* H₃O₆P₂Rb in P-1, Se_P defect (site 2 of 2), 1 in 4: DFT-r2SCAN ⟨dNN⟩ (dopant site, 3-fold coordination) 1.728 angstrom, per-atom volume change ΔV/V0 5.047 %
* CaPdF5 in C2/c, O substituting for F (site 1 of 3), 5% O: DFT-r2SCAN (remark: doubtful: the cells may be in different spin or electronic states, so their differences needn't come from the stated change) ⟨dNN⟩ (dopant site, 3-fold coordination) 2.074 angstrom, per-atom volume change ΔV/V0 -6.150 %
* orthorhombic BaSi2 in Pnma, F substituting for Si (site 1 of 3), 6.25% F: DFT-r2SCAN ⟨dNN⟩ (dopant site, 3-fold coordination) 2.617 angstrom, per-atom volume change ΔV/V0 -2.052 %
* GaIrO₄ in I4₁md, C_O defect (next to 2 Ga and 1 Ir), 6.25% C: DFT-r2SCAN (remark: doubtful: the result may have an error that comes from the set-up or the analysis) ⟨dNN⟩ (dopant site, 3-fold coordination) 2.068 angstrom
* GaMgZn in P-6m2, Ag_Zn defect, 1 in 12: DFT-r2SCAN (remark: doubtful: the cell's symmetry or starting geometry may have kept it from a lower structure) ⟨dNN⟩ (dopant site, 3-fold coordination) 2.544 angstrom
* O₄SeTe in Cc, Ti_Se defect, 1 in 4: DFT-HSE06 ⟨dNN⟩ (dopant site, 3-fold coordination) 1.840 angstrom
* Ag₂CO₃ in P2₁/m, Au_Ag defect, 1 in 12: DFT-r2SCAN (remark: doubtful: the result may have an error that comes from the set-up or the analysis) ⟨dNN⟩ (dopant site, 3-fold coordination) 2.284 angstrom
* GeAs2Te4 in R-3m, Rh substituting for Te (3-fold site), 1 in 16: r²SCAN+rVV10 ⟨dNN⟩ (dopant site, 3-fold coordination) 2.486 angstrom, per-atom volume change ΔV/V0 -4.733 %
* H₈KN₃ in C222₁, P_N defect (3-fold site), 8.33% P: DFT-HSE06 ⟨dNN⟩ (dopant site, 3-fold coordination) 1.790 angstrom, per-atom volume change ΔV/V0 9.955 %
* IrWO5 in Amm2, Cl substituting for O (next to 2 Ir and 1 W), 1 in 20: DFT-r2SCAN (remark: doubtful: the cells may differ in a second way, such as a distortion that only some of them made, so their differences needn't come from the stated change) ⟨dNN⟩ (dopant site, 3-fold coordination) 2.392 angstrom
* double perovskite GeLa₂MgO₆, Ta_La defect, 1 in 6: DFT-r2SCAN ⟨dNN⟩ (dopant site, 3-fold coordination) 1.842 angstrom, per-atom volume change ΔV/V0 5.670 %
* chalcostibite CuS₂Sb in Pnma, C_S defect (3-fold site), 12.5% C: DFT-r2SCAN (remark: doubtful: the cells may differ in a second way, such as a distortion that only some of them made, so their differences needn't come from the stated change) ⟨dNN⟩ (dopant site, 3-fold coordination) 2.060 angstrom, per-atom volume change ΔV/V0 -4.583 %
* β-As₂Te₃, Si_Te defect (3-fold site), 1 in 21: r²SCAN+rVV10 ⟨dNN⟩ (dopant site, 3-fold coordination) 2.531 angstrom, per-atom volume change ΔV/V0 -1.678 %
* LiORb in Pnma, As_O defect, 1 in 8: DFT-HSE06 ⟨dNN⟩ (dopant site, 3-fold coordination) 2.653 angstrom, per-atom volume change ΔV/V0 14.68 %
* Nb₃SeTe₇W in Cm, As_Se defect, 1 in 4: rVV10 ⟨dNN⟩ (dopant site, 3-fold coordination) 2.613 angstrom
* RbGaBiH in P3m1, Te substituting for Bi, 16.7% Te: DFT-r2SCAN (remark: doubtful: the k-mesh, or the interpolation on it, may be too coarse) ⟨dNN⟩ (dopant site, 3-fold coordination) 2.820 angstrom